Cu (111), bare, dicarbonyl(cyclopentadienyl)cobalt adsorbed on a full inhibitor layer of acetylacetone (enol) (bound by Hacac → C5H7O2* + ½ H2; 2.7 per nm²), less one molecule per cell,, slab cell with a surface area of 1.48 nm² by r2SCAN+rVV10 (remark: the inhibitors move aside, over an unknown barrier) → shortest distance from the molecule's Co to the surface's Cu 2.55 Å, shortest distance from the molecule's C to the surface's Cu 2.00 Å, height of the precursor's Co above the undisturbed layer's top heavy atom -1.3 Å, net Bader charge of the adsorbed molecule -0.44 e